DFT (r2SCAN) predicts that Y8Ge5Sb (I-4) has an unscreened plasma frequency of 1.40 eV, a root mean square (RMS) electron velocity on the Fermi surface of 1.79 ×10⁵ m/s, a resistivity–mean free path product (ρλ) of 49.6 ×10⁻¹⁶ Ω m², an ω_p,min of 1.27 eV, a maximum plasma energy ħω_p of 1.64 eV and an electrical resistivity times electron mean free path (ρ·λ) for transport along the best axis of 37.9 ×10⁻¹⁶ Ω m².
DFT (r2SCAN) predicts that Hf2GeSi (Amm2) has a NN Ge–Si separation of 2.51 Å, a NN Hf–Si separation of 2.67 Å and a NN Hf–Ge separation of 2.71 Å.
DFT (r2SCAN) gives Y2Cr4Ga3C3 (C2/c) an Y 4d PDOS per atom integrated over occupied states of 2.1, a Cr 3d PDOS per atom integrated over occupied states of 5.0, a normalized first moment of the occupied Cr 3d projected density of states about E_F of -2.31 eV, a Ga 4s PDOS per atom integrated over occupied states of 1.0, a normalized first moment of the occupied Ga 4s projected density of states about E_F of -6.91 eV and a Ga 4p PDOS per atom integrated over occupied states of 2.3.
DFT (r2SCAN) gives SrRhGe3 (I4mm) an interband ε_2 at 0.5 eV of 54, an interband ε_2 at 0.75 eV of 56, an interband ε_2 at 1 eV of 45, an interband ε_2 at 1.25 eV of 52, an interband ε_2 at 1.5 eV of 26 and an interband ε_2 at 2 eV of 9.9.
r2SCAN+rVV10 predicts that CsCuInCl6 (C2) has a Cu magnetic moment of 0.59 μ_B.
DFT (r2SCAN) gives TaNbMo6 (P4/mmm) a σ_abs/V for a small spherical nanoparticle in water at λ = 400–700 nm of 10 μm²/μm³ and a σ_abs/V for a small spherical nanoparticle in water at λ = 700–1350 nm of 3.6 μm²/μm³.
DFT (r2SCAN) gives LaCuMg2Se4 (Cmcm) a NN Cu–Se separation of 2.40 Å, a NN Mg–Se separation of 2.68 Å and a NN La–Se separation of 3.01 Å.
r2SCAN+U+rVV10 predicts that KFeCl4 (Pnna) has a ⟨V_Bader⟩(K) of 20.7 Å3, a ⟨V_Bader⟩(Fe) of 11.0 Å3 and a ⟨V_Bader⟩(Cl) of 33.7 Å3.
DFT (r2SCAN) gives the Mössbauer hyperfine parameters of 119Sn in Ba2IrAu3Sn4 (P-4m2) an average isomer shift relative to CaSnO3 or SnO2 of 1.97 mm/s.
DFT (r2SCAN) gives RbNa2LiH4 (Cmcm) a hole effective mass along [100] of 1.2 m0, a m_h* along c of 3.0 m0 and a m*_h,b of 8.2 m0.
DFT (r2SCAN) predicts that Ti5Ir4Zn (P4/mmm) has a V/N of 15.0 Å3/atom.
DFT (r2SCAN) predicts that K2Pd3Tl (R-3m) has an interband ε_2 at 0.5 eV of 10, an interband ε_2 at 0.75 eV of 10, an interband ε_2 at 1 eV of 13, an interband ε_2 at 1.25 eV of 14, an interband ε_2 at 1.5 eV of 18 and an interband ε_2 at 2 eV of 14.
DFT (r2SCAN) predicts that Nb3PdAu (I4mm) has a σ_abs/V for a small spherical nanoparticle in water at λ = 400–700 nm of 10 μm²/μm³ and a σ_abs/V for a small spherical nanoparticle in water at λ = 700–1350 nm of 4.0 μm²/μm³.
r2SCAN+U shifted to the HSE06 gap predicts that Tl3Mn2CrF9 (C2/m) has a long-wavelength limit of the optical refractive index n_∞ of 1.78, an electronic dielectric constant of 3.17, an optical constant n at 589 nm of 1.82, a long-wavelength Δn of 0.010, a birefringence (λ = 589 nm) of 0.008 and a direct-transition absorption onset at α = 1 × 10⁴ cm⁻¹ of 3.25 eV.
DFT (r2SCAN) predicts that SrNbH5 (Pnnm) has a conduction-band density-of-states effective mass of 1.7 m0, a 300 K effective density of conduction-band states N_C of 5.4e+19 cm⁻³, a CB1–CB2 separation of 0.00 eV, a m_h* of 1.9 m0, a m_h* (DOS) of 7.4 m0 and an effective density of states in the valence band at room temperature of 5e+20 cm⁻³.
r2SCAN+U gives LaYTi2O6 (Pmc21) an electric field gradient (EFG) V_zz at lanthanum nuclei of -10.5 ×10²¹ V/m², an asymmetry parameter of the electric field gradient at La of 0.58, a La quadrupolar coupling constant C_Q (absolute value) of 52.1 MHz, a highest pure quadrupole resonance frequency of lanthanum of 10.8 MHz, an electric field gradient (EFG) V_zz at yttrium nuclei of -6.09 ×10²¹ V/m² and an asymmetry parameter of the electric field gradient at Y of 0.44.
r2SCAN+U predicts that AgCu2GeF8 (P-1) has an average partial charge on silver by Bader partitioning of 0.81 e, an average partial charge on copper by Bader partitioning of 1.15 e, an average partial charge on germanium by Bader partitioning of 2.80 e and an average partial charge on fluorine by Bader partitioning of -0.74 e.
r2SCAN+U+rVV10 gives Rb2MnCl4F2 (I4/mmm) a hull distance of 38 meV atom⁻¹ and a crystal density of 3.16 g cm⁻³.
hybrid DFT (HSE06) predicts that Tl5Br4F (I4/mmm) has a computed minimum direct band gap of 2.46 eV, a computed energy gap including spin-orbit interaction of 2.26 eV and a computed SOC-corrected minimum direct gap of 2.26 eV.
DFT (r2SCAN) predicts that Hf3Pd2CuAl3 (P-62m) has an Al 3p PDOS per atom integrated over occupied states of 2.5 and a normalized first moment of the occupied Al 3p projected density of states about E_F of -3.33 eV.
r2SCAN+rVV10 gives LaMg3Bi3 (P63/m) a V/N of 37.4 Å3/atom.
DFT (r2SCAN) predicts that SrCr5Se8 (Cm) has an elastic tensor component C11 of 75.7 GPa, an elastic tensor component C12 of 30.7 GPa, an elastic tensor component C13 of 42.8 GPa, an elastic tensor component C22 of 123 GPa, an elastic tensor component C23 of 37.0 GPa and an elastic tensor component C33 of 98.3 GPa.
DFT (r2SCAN) gives orthorhombic BaF2 (Pnma) a m*_h,b of 4.9 m0, a m_h* along c of 5.5 m0 and a hole effective mass along [100] of 7.2 m0.
r2SCAN+rVV10 predicts that C10H12ClNO2 (P-1) has a C 2p PDOS per atom integrated over occupied states of 2.7, an occupied C 2p band center relative to the valence band maximum of -5.75 eV, a H 1s PDOS per atom integrated over occupied states of 0.7, an occupied H 1s band center relative to the valence band maximum of -6.30 eV, an O 2p PDOS per atom integrated over occupied states of 4.5 and an occupied O 2p band center relative to the valence band maximum of -5.12 eV.